DFT results

formula; space group; system; theory; calculated direct gap E_g,dir [eV]
scandium indium nitride (ScInN2); Pmmn; (010) facet, d_slab = 6.8 Å; LDA; 1.908